Simulation summary

the gas-phase reaction WF6 + SiH3OH → W(OSiH3)F5 + HF, second reactant: a molecular model of a lone silanol, in its smallest model; surface modeled: silica by transition-state theory with Eckart tunneling on PBE0-D3(BJ)//ωB97X-D3(BJ) (remark: not checked against measurements) -> log10 rate constant (cm3 molecule-1 s-1, 100 °C, high-P limit) -22.7, log10 rate constant (cm3 molecule-1 s-1, 200 °C, high-P limit) -21.0, log10 rate constant (cm3 molecule-1 s-1, 300 °C, high-P limit) -19.8, log10 rate constant (cm3 molecule-1 s-1, 400 °C, high-P limit) -19.0
the gas-phase oxidative addition CuI + NH3 → CuH(NH2)I by transition-state theory with Eckart tunneling on PBE0-D3(BJ)//ωB97X-D3(BJ) (remark: the same calculation in ωB97M-V missed its lab check on rates; needs a change of spin, so may be far slower; may be far slower at low pressure; the pair may be trapped as a complex; a path in another spin may be far faster) -> base-10 logarithm of the bimolecular rate constant in cm³ molecule⁻¹ s⁻¹ for the triplet path at 100 °C in the high-pressure limit -46.9, base-10 logarithm of the bimolecular rate constant in cm³ molecule⁻¹ s⁻¹ for the triplet path at 200 °C in the high-pressure limit -39.6, base-10 logarithm of the bimolecular rate constant in cm³ molecule⁻¹ s⁻¹ for the triplet path at 300 °C in the high-pressure limit -34.7, base-10 logarithm of the bimolecular rate constant in cm³ molecule⁻¹ s⁻¹ for the triplet path at 400 °C in the high-pressure limit -31.2
gas-phase protolysis Ir(EtCp)(cod) + HCl → Ir(cod)Cl + EtCpH, EtCpH: 1-ethylcyclopentadiene, cod: 1,5-cyclooctadiene by transition-state theory with Eckart tunneling on PBE0-D3(BJ)//ωB97X-D3(BJ) (remark: the same calculation in ωB97M-V missed its lab check on rates) -> log10 rate constant (cm3 molecule-1 s-1, 100 °C, high-P limit) -26.2, log10 rate constant (cm3 molecule-1 s-1, 200 °C, high-P limit) -23.5, log10 rate constant (cm3 molecule-1 s-1, 300 °C, high-P limit) -21.8, log10 rate constant (cm3 molecule-1 s-1, 400 °C, high-P limit) -20.5
gas-phase silylation reaction In(CH3)3 + SiH2Cl2 → In(SiHCl2)(CH3)2 + CH4 by transition-state theory with Eckart tunneling on CCSD(T)//ωB97X-D3(BJ) (remark: not checked against measurements; its basis overbinds saddles with such heavy atoms, so the barrier is probably too low) -> log10 rate constant (cm3 molecule-1 s-1, 100 °C, high-P limit) -33.9, log10 rate constant (cm3 molecule-1 s-1, 200 °C, high-P limit) -30.1, log10 rate constant (cm3 molecule-1 s-1, 300 °C, high-P limit) -27.4, log10 rate constant (cm3 molecule-1 s-1, 400 °C, high-P limit) -25.6
gas-phase reaction Hf(CH3O)3Cp + SiF(OH)(OSiH3)2 → Hf(OSiF(OSiH3)2)(CH3O)3 + CpH, second reactant: a molecular model of a silanol beside a fluoride; surface modeled: silica by transition-state theory with Eckart tunneling on r2SCAN-D4//ωB97X-D3(BJ) (remark: not checked against measurements) -> log10 rate constant (cm3 molecule-1 s-1, 100 °C, high-P limit) -20.0, log10 rate constant (cm3 molecule-1 s-1, 200 °C, high-P limit) -19.7, log10 rate constant (cm3 molecule-1 s-1, 300 °C, high-P limit) -19.5, log10 rate constant (cm3 molecule-1 s-1, 400 °C, high-P limit) -19.3
gas-phase oxidative addition Rh(C2H4)Cp + CH3OH → RhH(C2H4)(CH3O)Cp by transition-state theory with Eckart tunneling on r2SCAN-D4//ωB97X-D3(BJ) (remark: the same calculation in ωB97M-V missed its lab check on rates; may be far slower at low pressure) -> log10 rate constant (cm3 molecule-1 s-1, 100 °C, high-P limit) -13.6, log10 rate constant (cm3 molecule-1 s-1, 200 °C, high-P limit) -13.8, log10 rate constant (cm3 molecule-1 s-1, 300 °C, high-P limit) -13.9, log10 rate constant (cm3 molecule-1 s-1, 400 °C, high-P limit) -14.0
formation of Sn(SiCl3)Cl3 from SnCl4 and SiCl2 via gas-phase insertion by transition-state theory with Eckart tunneling on r2SCAN-D4//ωB97X-D3(BJ) (remark: the same calculation in ωB97M-V missed its lab check on rates; overstated, as the saddle lies below the reactants; may be far slower at low pressure) -> log10 rate constant (cm3 molecule-1 s-1, 100 °C, high-P limit) -11.7, log10 rate constant (cm3 molecule-1 s-1, 200 °C, high-P limit) -12.4, log10 rate constant (cm3 molecule-1 s-1, 300 °C, high-P limit) -12.8, log10 rate constant (cm3 molecule-1 s-1, 400 °C, high-P limit) -13.0
gas-phase protolysis Co(tmeda)Cl2 + HI → Co(tmeda)ClI + HCl, tmeda: tetramethylethylenediamine by transition-state theory with Eckart tunneling on PBE0-D3(BJ)//ωB97X-D3(BJ) (remark: the same calculation in ωB97M-V missed its lab check on rates) -> log10 rate constant (cm3 molecule-1 s-1, 100 °C, high-P limit) -13.1, log10 rate constant (cm3 molecule-1 s-1, 200 °C, high-P limit) -13.3, log10 rate constant (cm3 molecule-1 s-1, 300 °C, high-P limit) -13.4, log10 rate constant (cm3 molecule-1 s-1, 400 °C, high-P limit) -13.4
gas-phase conversion of RhH(CO)4 to RhI(CO)4 via protonolysis by HI with release of H2 by transition-state theory with Eckart tunneling on PBE0-D3(BJ)//ωB97X-D3(BJ) (remark: the same calculation in ωB97M-V missed its lab check on rates) -> log10 rate constant (cm3 molecule-1 s-1, 100 °C, high-P limit) -26.9, log10 rate constant (cm3 molecule-1 s-1, 200 °C, high-P limit) -23.9, log10 rate constant (cm3 molecule-1 s-1, 300 °C, high-P limit) -21.9, log10 rate constant (cm3 molecule-1 s-1, 400 °C, high-P limit) -20.5
gas-phase conversion of TiCl4 to Ti(OOH)Cl3 via protonolysis by H2O2 with release of HCl by transition-state theory with Eckart tunneling on ωB97M-V//ωB97X-D3(BJ) (remark: this method missed its lab check on rates) -> log10 rate constant (cm3 molecule-1 s-1, 100 °C, high-P limit) -18.3, log10 rate constant (cm3 molecule-1 s-1, 200 °C, high-P limit) -17.4, log10 rate constant (cm3 molecule-1 s-1, 300 °C, high-P limit) -16.8, log10 rate constant (cm3 molecule-1 s-1, 400 °C, high-P limit) -16.3
gas-phase silylation reaction TaBr5 + SiHCl3 → Ta(SiCl3)Br4 + HBr by transition-state theory with Eckart tunneling on PBE0-D3(BJ)//ωB97X-D3(BJ) (remark: not checked against measurements) -> log10 rate constant (cm3 molecule-1 s-1, 100 °C, high-P limit) -32.6, log10 rate constant (cm3 molecule-1 s-1, 200 °C, high-P limit) -29.0, log10 rate constant (cm3 molecule-1 s-1, 300 °C, high-P limit) -26.7, log10 rate constant (cm3 molecule-1 s-1, 400 °C, high-P limit) -25.0
vapor-phase ligand metathesis of SiH3N(CH3)2 with BCl3 giving SiH2ClN(CH3)2 and BHCl2 by transition-state theory with Eckart tunneling on PW6B95-D3(BJ)//ωB97X-D3(BJ) (remark: not checked against measurements) -> log10 rate constant (cm3 molecule-1 s-1, 100 °C, high-P limit) -20.6, log10 rate constant (cm3 molecule-1 s-1, 200 °C, high-P limit) -19.5, log10 rate constant (cm3 molecule-1 s-1, 300 °C, high-P limit) -18.7, log10 rate constant (cm3 molecule-1 s-1, 400 °C, high-P limit) -18.2
the gas-phase protolysis SiCl(CH3)3 + HI → SiI(CH3)3 + HCl by transition-state theory with Eckart tunneling on CCSD(T)//ωB97X-D3(BJ) (remark: the same calculation in ωB97M-V missed its lab check on rates; its basis overbinds saddles with such heavy atoms, so the barrier is probably too low) -> log10 rate constant (cm3 molecule-1 s-1, 100 °C, high-P limit) -35.8, log10 rate constant (cm3 molecule-1 s-1, 200 °C, high-P limit) -31.0, log10 rate constant (cm3 molecule-1 s-1, 300 °C, high-P limit) -27.8, log10 rate constant (cm3 molecule-1 s-1, 400 °C, high-P limit) -25.5
abstraction reaction WO2Cl2 + CH3 → WO2Cl + CH3Cl in the gas phase by transition-state theory with Eckart tunneling on CCSD(T)//ωB97X-D3(BJ) (remark: not checked against measurements; strong spin-orbit coupling is left out; its basis overbinds saddles with such heavy atoms, so the barrier is probably too low) -> log10 rate constant (cm3 molecule-1 s-1, 100 °C, high-P limit) -22.6, log10 rate constant (cm3 molecule-1 s-1, 200 °C, high-P limit) -20.4, log10 rate constant (cm3 molecule-1 s-1, 300 °C, high-P limit) -19.0, log10 rate constant (cm3 molecule-1 s-1, 400 °C, high-P limit) -18.1
gas-phase conversion of Ga(CH3)3 to Ga(CH3)2(OOH) via protonolysis by H2O2 with release of CH4 by transition-state theory with Eckart tunneling on ωB97M-V//ωB97X-D3(BJ) (remark: this method missed its lab check on rates) -> log10 rate constant (cm3 molecule-1 s-1, 100 °C, high-P limit) -18.7, log10 rate constant (cm3 molecule-1 s-1, 200 °C, high-P limit) -17.7, log10 rate constant (cm3 molecule-1 s-1, 300 °C, high-P limit) -17.0, log10 rate constant (cm3 molecule-1 s-1, 400 °C, high-P limit) -16.4
gas-phase silylation reaction AlH(CH3)2 + SiH4 → Al(SiH3)(CH3)2 + H2 by transition-state theory with Eckart tunneling on ωB97M-V//ωB97X-D3(BJ) (remark: not checked against measurements) -> log10 rate constant (cm3 molecule-1 s-1, 100 °C, high-P limit) -28.4, log10 rate constant (cm3 molecule-1 s-1, 200 °C, high-P limit) -25.2, log10 rate constant (cm3 molecule-1 s-1, 300 °C, high-P limit) -23.0, log10 rate constant (cm3 molecule-1 s-1, 400 °C, high-P limit) -21.5
gas-phase silylation Mo(CH2CHCH2)Cp(CO)2 + Si2H6 → Mo(SiH3)Cp(CO)2 + SiH3CH2CHCH2 by transition-state theory with Eckart tunneling on ωB97M-V//ωB97X-D3(BJ) (remark: not checked against measurements) -> log10 rate constant (cm3 molecule-1 s-1, 100 °C, high-P limit) -41.8, log10 rate constant (cm3 molecule-1 s-1, 200 °C, high-P limit) -36.3, log10 rate constant (cm3 molecule-1 s-1, 300 °C, high-P limit) -32.6, log10 rate constant (cm3 molecule-1 s-1, 400 °C, high-P limit) -30.0
the gas-phase abstraction In(CH3)3 + OH → In(CH2)(CH3)2 + H2O by transition-state theory with Eckart tunneling on PBE0-D3(BJ)//ωB97X-D3(BJ) (remark: in ωB97M-V at 300 °C it's limited by collisions, so only an upper bound; overstated, as the saddle lies below the reactants) -> log10 rate constant (cm3 molecule-1 s-1, 100 °C, high-P limit) -9.2, log10 rate constant (cm3 molecule-1 s-1, 200 °C, high-P limit) -9.2, log10 rate constant (cm3 molecule-1 s-1, 300 °C, high-P limit) -9.2, log10 rate constant (cm3 molecule-1 s-1, 400 °C, high-P limit) -9.2
gas-phase abstraction Rh(cod)Cp + H → Rh(cyclo[CH2CH2CHCHCH2CHCHCH])Cp + H2, cod: 1,5-cyclooctadiene by transition-state theory with Eckart tunneling on r2SCAN-D4//ωB97X-D3(BJ) (remark: not checked against measurements) -> log10 rate constant (cm3 molecule-1 s-1, 100 °C, high-P limit) -9.0, log10 rate constant (cm3 molecule-1 s-1, 200 °C, high-P limit) -9.2, log10 rate constant (cm3 molecule-1 s-1, 300 °C, high-P limit) -9.4, log10 rate constant (cm3 molecule-1 s-1, 400 °C, high-P limit) -9.5
gas-phase reaction MoOCl4 + C6H5OH → MoO(OC6H5)Cl3 + HCl, second reactant: a molecular model of a phenolic hydroxyl; surface modeled: an oxidised carbon mask, or a resist by transition-state theory with Eckart tunneling on ωB97M-V//ωB97X-D3(BJ) (remark: not checked against measurements) -> log10 rate constant (cm3 molecule-1 s-1, 100 °C, high-P limit) -17.3, log10 rate constant (cm3 molecule-1 s-1, 200 °C, high-P limit) -16.9, log10 rate constant (cm3 molecule-1 s-1, 300 °C, high-P limit) -16.7, log10 rate constant (cm3 molecule-1 s-1, 400 °C, high-P limit) -16.5
gas-phase conversion of BBr3 to BBr2NHNH2 via protonolysis by N2H4 with release of HBr by transition-state theory with Eckart tunneling on PW6B95-D3(BJ)//ωB97X-D3(BJ) (remark: the same calculation in ωB97M-V missed its lab check on rates; overstated, as the saddle lies below the reactants) -> log10 rate constant (cm3 molecule-1 s-1, 100 °C, high-P limit) -12.6, log10 rate constant (cm3 molecule-1 s-1, 200 °C, high-P limit) -12.9, log10 rate constant (cm3 molecule-1 s-1, 300 °C, high-P limit) -13.1, log10 rate constant (cm3 molecule-1 s-1, 400 °C, high-P limit) -13.2
gas-phase protolysis Rh(Me-amd)(CO)2 + CH3OH → Rh(CH3O)(CO)2 + HMe-amd, HMe-amd: N,N'-dimethylacetamidine, Me-amd: N,N'-dimethylacetamidinate by transition-state theory with Eckart tunneling on PW6B95-D3(BJ)//ωB97X-D3(BJ) (remark: the same calculation in ωB97M-V missed its lab check on rates; in ωB97M-V at 300 °C it's limited by the products' separation, so only an upper bound) -> log10 rate constant (cm3 molecule-1 s-1, 100 °C, high-P limit) -24.6, log10 rate constant (cm3 molecule-1 s-1, 200 °C, high-P limit) -20.9, log10 rate constant (cm3 molecule-1 s-1, 300 °C, high-P limit) -18.5, log10 rate constant (cm3 molecule-1 s-1, 400 °C, high-P limit) -17.2
gas-phase oxidative addition of NH3 to Co(CO)2(NO) to form CoH(NH2)(CO)2(NO) by transition-state theory with Eckart tunneling on ωB97M-V//ωB97X-D3(BJ) (remark: this method missed its lab check on rates; spin-contaminated; may be far slower at low pressure) -> log10 rate constant (cm3 molecule-1 s-1, 100 °C, high-P limit) -33.4, log10 rate constant (cm3 molecule-1 s-1, 200 °C, high-P limit) -29.1, log10 rate constant (cm3 molecule-1 s-1, 300 °C, high-P limit) -26.3, log10 rate constant (cm3 molecule-1 s-1, 400 °C, high-P limit) -24.2
gas-phase conversion of AlF3 to Al(HCOO)F2 via protonolysis by HCOOH with release of HF by transition-state theory with Eckart tunneling on PW6B95-D3(BJ)//ωB97X-D3(BJ) (remark: the same calculation in ωB97M-V missed its lab check on rates; overstated, as the saddle lies below the reactants; the pair may be trapped as a complex) -> log10 rate constant (cm3 molecule-1 s-1, 100 °C, high-P limit) -9.4, log10 rate constant (cm3 molecule-1 s-1, 200 °C, high-P limit) -9.6, log10 rate constant (cm3 molecule-1 s-1, 300 °C, high-P limit) -10.1, log10 rate constant (cm3 molecule-1 s-1, 400 °C, high-P limit) -10.5
the gas-phase ligand exchange NbCl5 + SiH(CH3)3 → NbHCl4 + SiCl(CH3)3 by transition-state theory with Eckart tunneling on ωB97M-V//ωB97X-D3(BJ) (remark: not checked against measurements) -> log10 rate constant (cm3 molecule-1 s-1, 100 °C, high-P limit) -20.7, log10 rate constant (cm3 molecule-1 s-1, 200 °C, high-P limit) -19.5, log10 rate constant (cm3 molecule-1 s-1, 300 °C, high-P limit) -18.6, log10 rate constant (cm3 molecule-1 s-1, 400 °C, high-P limit) -18.0
gas-phase reaction CH3CH2SH + Si(OCH3)(OSiH3)3 → Si(OH)(OSiH3)3 + CH3CH2SCH3, second reactant: a molecular model of a methoxy group; surface modeled: silica by transition-state theory with Eckart tunneling on PBE0-D3(BJ)//ωB97X-D3(BJ) (remark: not checked against measurements) -> log10 rate constant (cm3 molecule-1 s-1, 100 °C, high-P limit) -53.5, log10 rate constant (cm3 molecule-1 s-1, 200 °C, high-P limit) -45.6, log10 rate constant (cm3 molecule-1 s-1, 300 °C, high-P limit) -40.4, log10 rate constant (cm3 molecule-1 s-1, 400 °C, high-P limit) -36.8
gas-phase reaction HF + Si(OH)(OSiH3)3 → H2O + SiF(OSiH3)3, second reactant: a molecular model of a lone silanol; surface modeled: silica by transition-state theory with Eckart tunneling on ωB97M-V//ωB97X-D3(BJ) (remark: not checked against measurements) -> log10 rate constant (cm3 molecule-1 s-1, 100 °C, high-P limit) -23.9, log10 rate constant (cm3 molecule-1 s-1, 200 °C, high-P limit) -21.9, log10 rate constant (cm3 molecule-1 s-1, 300 °C, high-P limit) -20.6, log10 rate constant (cm3 molecule-1 s-1, 400 °C, high-P limit) -19.6
the gas-phase reaction SiCl3(CH2CH2CH3) + Si(O)(OSiH3)3 → SiCl3(CH2CHCH3) + Si(OH)(OSiH3)3, second reactant: a molecular model of a non-bridging oxygen, which is an Si-O radical; surface modeled: silica by transition-state theory with Eckart tunneling on ωB97M-V//ωB97X-D3(BJ) (remark: not checked against measurements; a lower saddle may exist; overstated, as the saddle lies below the reactants) -> log10 rate constant (cm3 molecule-1 s-1, 100 °C, high-P limit) -14.9, log10 rate constant (cm3 molecule-1 s-1, 200 °C, high-P limit) -15.5, log10 rate constant (cm3 molecule-1 s-1, 300 °C, high-P limit) -15.8, log10 rate constant (cm3 molecule-1 s-1, 400 °C, high-P limit) -16.0
the gas-phase silylation Rh(CH2CHCH2)3 + SiH2Cl2 → Rh(CH2CHCH2)2(SiHCl2) + CH3CHCH2 by transition-state theory with Eckart tunneling on PBE0-D3(BJ)//ωB97X-D3(BJ) (remark: not checked against measurements) -> log10 rate constant (cm3 molecule-1 s-1, 100 °C, high-P limit) -18.0, log10 rate constant (cm3 molecule-1 s-1, 200 °C, high-P limit) -17.4, log10 rate constant (cm3 molecule-1 s-1, 300 °C, high-P limit) -17.0, log10 rate constant (cm3 molecule-1 s-1, 400 °C, high-P limit) -16.7
vapor-phase ligand metathesis of TaBr5 with SiCl4 giving TaBr4Cl and SiBrCl3 by transition-state theory with Eckart tunneling on PBE0-D3(BJ)//ωB97X-D3(BJ) (remark: not checked against measurements) -> log10 rate constant (cm3 molecule-1 s-1, 100 °C, high-P limit) -27.4, log10 rate constant (cm3 molecule-1 s-1, 200 °C, high-P limit) -24.8, log10 rate constant (cm3 molecule-1 s-1, 300 °C, high-P limit) -23.1, log10 rate constant (cm3 molecule-1 s-1, 400 °C, high-P limit) -21.9
the gas-phase ligand exchange VOCl3 + BH3 → VH(O)Cl2 + BH2Cl by transition-state theory with Eckart tunneling on PBE0-D3(BJ)//ωB97X-D3(BJ) (remark: not checked against measurements; overstated, as the saddle lies below the reactants) -> log10 rate constant (cm3 molecule-1 s-1, 100 °C, high-P limit) -12.5, log10 rate constant (cm3 molecule-1 s-1, 200 °C, high-P limit) -11.7, log10 rate constant (cm3 molecule-1 s-1, 300 °C, high-P limit) -11.6, log10 rate constant (cm3 molecule-1 s-1, 400 °C, high-P limit) -11.8
vapor-phase conversion of TiI4 to Ti((CH3)3CNH)I3 by protonolysis with (CH3)3CNH2 (byproduct HI) by transition-state theory with Eckart tunneling on PBE0-D3(BJ)//ωB97X-D3(BJ) (remark: the same calculation in ωB97M-V missed its lab check on rates) -> log10 rate constant (cm3 molecule-1 s-1, 100 °C, high-P limit) -19.5, log10 rate constant (cm3 molecule-1 s-1, 200 °C, high-P limit) -18.6, log10 rate constant (cm3 molecule-1 s-1, 300 °C, high-P limit) -17.9, log10 rate constant (cm3 molecule-1 s-1, 400 °C, high-P limit) -17.4